{"formula": "adsorbate-free Mo(110)", "case": "surface Mo atom (bonded to 10 Mo, and to O of the adsorbate; 0.1 Å above the adsorbate-free surface's top heavy atom; one of 6 alike) beside reacted H2O2 (split into 2 × OH (on Mo)), coverage = 0.89/nm2", "xc": "r²SCAN ΔSCF on r²SCAN+rVV10 geometries", "remark": "other products may be lower", "Mo 3d5/2 core-level binding energy relative to EF (calibrated against one experimental peak) [eV]": 227.83, "Mo 3d5/2 core-level shift with respect to the substrate line [eV]": -0.06, "Mo 3d5/2 BE shift from the substrate line (initial-state part only) [eV]": 0.10, "screening component of the substrate-referenced molybdenum 3d5/2 binding-energy shift [eV]": -0.16}